Simulation summary

When NbIr$_{2}$ in #191 is calculated with r2SCAN, the cell volume per atom is 15.5 Å³/atom. We ran PET-MAD-S 1.6 (machine-learned potential) on RbGaTe$_{2}$ in #40 (remark: without LO-TO splitting) and found that its ω$_{max}$(Γ) is 240 cm⁻¹. When monoclinic AlNbO$_{4}$ in #12 (ε_[010] = +0.75%, uniaxial) is calculated with GW (G0W0@HSE06), the calculated band-gap energy is 6.17 eV. When BiNiO3 in Pm-3m is calculated with SevenNet-l3i5 (machine-learned potential), the lowest optical-branch frequency at the BZ center (negative for an imaginary mode) is -179.2 cm⁻¹. We ran PBEsol on antiperovskite Yb$_{3}$AlC in #221 and found that its polycrystalline shear modulus in the Voigt-Reuss-Hill approximation is 11.06 GPa, its VRH Young's modulus is 30.63 GPa, its elastic modulus C$_{11}$ is 49.70 GPa, its elastic modulus C$_{12}$ is 41.21 GPa, its elastic modulus C$_{44}$ is 20.54 GPa and its Poisson's ratio ν$_{H}$ in the Hill approximation is 0.384. When LiCu$_{3}$ in #221 is calculated with OFR2 (remark: doubtful: the k-mesh, or the interpolation on it, may be too coarse), the DOS near E$_{F}$ (about ±0.2 eV) is 0.342 states/eV per atom and the Fermi-surface average of v$_{F}$ is 7.449 10⁵ m/s. When CdSr$_{2}$RhO$_{5}$ in #71 ((001) in-plane biaxial strain of -2.25%) is calculated with r2SCAN, the a-axis length is 3.628 Å, the unit cell dimension b is 5.790 Å, the c lattice constant is 11.77 Å, the calculated density is 6.320 g/cm^3, the mean nearest-neighbor separation is 2.148 Å and the shortest Cd–X distance (X in the first shell) is 2.719 Å. We ran PBEsol on Mg$_{2}$SnCdS$_{4}$ in #12 (using the Mg$_{2}$SnCdSe$_{4}$ cell parameters) and found that its bulk modulus B$_{0}$ is 39 GPa. When ordered Cd$_{0.75}$Hg$_{0.25}$S in #38 ((010) in-plane biaxial strain of -1.5%) is calculated with HSE06, the cell volume per atom is 26.7 Å³/atom. We ran LDA on ScF$_{3}$ in #221 (ε_[110] = -3%, uniaxial) and found that its calculated band-gap energy is 6.36 eV. When Rb$_{2}$KHg$_{3}$Sb$_{2}$ in #166 is calculated with MACE-MPA-0 (machine-learned potential) (remark: doubtful: it relaxed to a cell whose proportions differ from the given one's by over 8%), the ΔH$_{f}$ is -0.17 eV per atom. When CsGeO$_{6}$Cl in #149 (ε_[11-20] = -1.6%, uniaxial) is calculated with PBEsol, the cell volume per atom is 14.5 Å³/atom.